Calculated properties

Pr₂ZnO₄ (P4₂/ncm) / HSEsol (remark: 4f levels left out) / calculated smallest valence-to-conduction band separation at the same k-point: 2.79 eV / calculated energy gap including spin-orbit interaction: 2.78 eV